First-principles data

According to PBEsol ΔSCF on HSE06 geometries, an N atom (bonded to 3 Si at 1.68 to 1.77 Å; bonded to the added Si; 6.5 Å into the amorphous Si3N4 from the other interface) at interstitial Si (charge 0; 6.6 Å into the amorphous Si3N4 from the interface) in a stack of SiO2/Si3N4 (remark: atoms' shifts narrowly missed their lab check; one small model of the interface; includes a wider rearrangement of the stack; a bond of the stack has broken; not converged with the cell's size) has a N 1s binding energy shift relative to the average inside the defect-free amorphous Si3N4 of -0.58 eV and a nitrogen 1s chemical shift excluding final-state screening, referred to the average photoemission line inside the amorphous Si3N4 film without the defect of -0.63 eV.

According to PBEsol ΔSCF on r²SCAN geometries, an N atom (bonded to 4 Ti at 1.99 to 2.19 Å; 3.6 Å from the defect's centre; in the electrode's outer plane) at interstitial O (2.5 Å into the monoclinic ZrO2(010) from the electrode's outer plane) in a stack of TiN(001)/m-ZrO2(010)/TiN(001) (+5.5 O/nm²) (remark: atoms' shifts narrowly missed their lab check; one small model of the interface; includes a wider rearrangement of the stack; atoms move off their sites) has a N 1s core-level shift (CLS) referenced to the same atom in the defect-free cell of -0.49 eV, a N 1s initial-state shift referenced to the same atom without the defect of -0.46 eV and a final-state contribution to the N 1s core-level shift relative to the same atom without the defect of -0.03 eV.

According to PBEsol ΔSCF on r²SCAN geometries, the N_{O}–H_{i} complex in rhombohedral perovskite LaAlO3 (charge 0, atom: N with 1 H at 1.01 Å, 2 Al at 1.96 Å and 4 La at 2.49 to 3.00 Å, part of the defect) (remark: such values missed their lab check) has a N 1s BE shift referenced to the nitrogen-on-oxygen defect with charge -1 of 1.67 eV.

According to r²SCAN ΔSCF on HSE06 geometries, an N atom (bonded to 2 H at 1.03 to 1.04 Å and 2 Si at 1.82 to 1.83 Å; bonded to the added H; 3.0 Å into the amorphous Si3N4 from the interface) at interstitial H (charge +1; 3.3 Å into the amorphous Si3N4 from the interface) in a stack of Si3N4 on Si(111) (remark: atoms' shifts narrowly missed their lab check; one small model of the interface) has a N 1s binding energy shift relative to the average inside the defect-free amorphous Si3N4 of 3.00 eV.

At the PBEsol ΔSCF on r²SCAN geometries level, the Ca_{Ga}–Li_{i} complex in wurtzite GaN (charge 0, atom: N with 1 Li at 1.85 Å, 3 Ga at 1.93 to 1.94 Å and 1 Ca at 2.23 Å, 1.9 Å from the defect) (remark: such values missed their lab check) shows a N 1s core-level binding energy shift from the defect-free crystal of -0.61 eV.

At the r²SCAN ΔSCF on HSE06 geometries level, an N atom (bonded to 3 Si at 1.66 to 1.85 Å; 1.7 Å from the defect's centre; 3.6 Å into the amorphous Si3N4 from the interface at the N face (000-1) of GaN) at a Si dangling bond (backed by three N) (charge +1; 4.9 Å into the amorphous Si3N4 from the interface at the N face (000-1) of GaN) in a stack of Si3N4/GaN stack with interfaces on the polar GaN faces (remark: atoms' shifts narrowly missed their lab check; one small model of the interface) shows a N 1s core-level shift (CLS) referenced to the same atom in the defect-free cell of 1.14 eV.

According to HSE06 ΔSCF, an N atom (bonded to 1 Al at 1.90 Å and 3 Ga at 1.95 to 1.96 Å; 3.2 Å from the defect's centre; 1.0 Å into the Al0.25Ga0.75N from the interface at the Ga face (0001) of GaN) at an N vacancy (charge 0; spin moment 1 μB; 1.0 Å into the Al0.25Ga0.75N from the interface at the Ga face (0001) of GaN) in a stack of pseudomorphic Al0.25Ga0.75N on GaN(0001) (remark: atoms' shifts narrowly missed their lab check; one small model of the interface; the alloy is an ordered stand-in; the mean of any spin-split line; includes this model's interface dipole) has a ΔE_B(N 1s) with respect to the mean E_B inside the GaN without the defect of -0.15 eV.

According to PBEsol ΔSCF on r²SCAN+rVV10 geometries, an N atom (bonded to 2 C and Hf, and to Hf of the surface; one of 2 alike) of intact adsorbed HfCp(NMe2)3 on fluorinated m-HfO2(001) with 7.6 bridging F/nm² (coverage 0.95 per nm²) (remark: not checked against measurements; one of several forms of this termination; the surface is metastable, as it has a lower form) has a core-level shift of N 1s, referenced to N bonded to 2 C and Hf in isolated HfCp(NMe2)3, mean of 3 such atoms of 0.50 eV.

At the RPBE ΔSCF on r²SCAN+rVV10 geometries level, an N atom (bonded to 2 C and Ge; N-C 1.44 to 1.45 Å, N-Ge 1.82 Å; one of 2 alike) of intact adsorbed Ge(NMe2)4 on pristine copper (111) substrate (coverage 1.14 per nm²) (remark: not checked against measurements; the hole is probably overscreened in this small cell) shows a core-level N 1s binding-energy shift (relative to N bonded to 2 C and Ge in gaseous Ge(NMe2)4, after adding the adsorbate-free surface's work function) of 0.46 eV.

According to RPBE ΔSCF on r²SCAN+rVV10 geometries, an N atom (in C5H14NSi; bonded to 2 C and Si, and to Ti of the surface) of reacted SiMe3(NMe2) (split into C5H14NSi (on Ti) and H (on Ti)) on bare Ti(0001) (coverage 0.84 per nm²) (remark: not checked against measurements; other products may be lower) has a core-level N 1s binding-energy shift (relative to N bonded to 2 C and Si in gaseous SiMe3(NMe2), after adding the adsorbate-free surface's work function) of 0.04 eV.

According to r²SCAN ΔSCF on r²SCAN+rVV10 geometries, an N atom (in C8H21N2Si; bonded to H, C and Si, and to Cu of the surface) of reacted SiH2(NHtBu)2 (split into C8H21N2Si (on Cu and O) and OH (with O from the slab, with no bond to the surface)) on clean (111)-oriented Cu2O surface (coverage 0.81 per nm²) (remark: not checked against measurements; another termination may be more stable; the surface is metastable, as it has a lower form; includes a rearrangement of the slab; other products may be lower) has a core-level N 1s binding-energy shift (relative to N bonded to H, C and Si in gaseous SiH2(NHtBu)2) of 0.98 eV, an initial-state part of the N 1s shift (relative to N bonded to H, C and Si in gaseous SiH2(NHtBu)2) of 2.81 eV and a final-state (screening) part of the N 1s shift (relative to N bonded to H, C and Si in gaseous SiH2(NHtBu)2) of -1.83 eV.

According to HSE06 ΔSCF on r²SCAN+rVV10 geometries, an N atom (in C6H18N3Sn; bonded to 2 C and Sn, and to Si of the surface) of reacted Sn(NMe2)4 (split into C6H18N3Sn (on Ge and Si) and C2H6N (on Si)) on p(2×2) asymmetric-dimer phase of clean Si0.5Ge0.5(100) (coverage 0.82 per nm²) (remark: not checked against measurements; one random arrangement of the alloy; other products may be lower) has a N 1s binding energy shift with respect to N bound to 2 C and one Sn in gas-phase TDMASn of 0.85 eV.

At the HSE06 ΔSCF on r²SCAN+rVV10 geometries level, an N atom (bonded to 2 C and Si, and to Si of the surface; N-C 1.51 to 1.52 Å, N-Si 1.93 Å, N-surface Si 1.86 Å) of intact adsorbed SiH2(NEt2)2 on bare β-Si3N4(0001) (coverage 0.67 per nm²) (remark: not checked against measurements; the surface is metastable, as it has a lower form; partly dissociated, with a bond stretched by over 18%; at best metastable, as a reacted form is lower) shows a N 1s binding energy shift with respect to N bonded to 2 C and Si in vapour-phase SiH2(NEt2)2 of 1.65 eV.

At the HSE06 ΔSCF level, an N atom (bonded to 4 Si at 1.73 to 1.93 Å; 5.0 Å from the defect's centre; 5.5 Å into the amorphous Si3N4 from the interface at the metal face (0001) of Al0.25Ga0.75N) at an N vacancy (charge +3; 3.7 Å into the amorphous Si3N4 from the interface at the N face (000-1) of Al0.25Ga0.75N) in a stack of Si3N4/Al0.25Ga0.75N stack with interfaces on the polar Al0.25Ga0.75N faces (remark: atoms' shifts narrowly missed their lab check; one small model of the interface; includes a wider rearrangement of the stack; atoms move off their sites; a bond of the stack has broken; includes this model's interface dipole) shows a ΔE_B(N 1s) with respect to the mean E_B inside the Al0.25Ga0.75N without the defect of 2.97 eV.

At the PBEsol ΔSCF on r²SCAN+rVV10 geometries level, an N atom (in C2H6N; bonded to 2 C, and to 2 Mo of the surface) of reacted W(NtBu)2(NMe2)2 (split into C10H24N3W (on Mo) and C2H6N (on Mo)) on pristine molybdenum (110) substrate (coverage 0.65 per nm²) (remark: not checked against measurements; other products may be lower) shows a core-level N 1s binding-energy shift (relative to N bonded to 2 C and W in gaseous W(NtBu)2(NMe2)2, after adding the adsorbate-free surface's work function) of -0.07 eV.

According to PBEsol ΔSCF on r²SCAN+rVV10 geometries, an N atom (in C2H6N; bonded to 2 C, and to Al of the surface) of the adsorbed product of the step Ti(NMe2)4 → Ti(NMe2)3* + NMe2* on bare AlN(10-10) (coverage 1.08 per nm²) (remark: not checked against measurements; the product may have lower forms) has a N 1s core-level shift with respect to N bound to 2 C and Ti in gaseous Ti(NMe2)4 of -0.29 eV.